Crystal & Case & Method & Remark & Electron SBH at the interface on the tail side of the polarization vector [eV] & Schottky barrier for electrons ΦBn (P toward the contact) [eV] & Hole injection barrier at the electrode from which the polarization points away [eV] & p-type Schottky barrier with polarisation pointing towards the interface [eV] \\
\hline
shorted BaTiO₃-based FeCAP (P4mm phase, (001) orientation) with Pt(001) electrodes & 21 cation planes thick, ending in TiO2, fcc Pt strained to fit the film, abrupt single-domain model & spin-polarized r2SCAN+rVV10 on geometries relaxed without spin & the same calculation in HSE06 missed its lab check; carriers spilled into the film in r2SCAN+rVV10, so barriers and fields reflect a pinned band edge, not the interface & 0.34 & -0.25 & 1.87 & 2.47 \\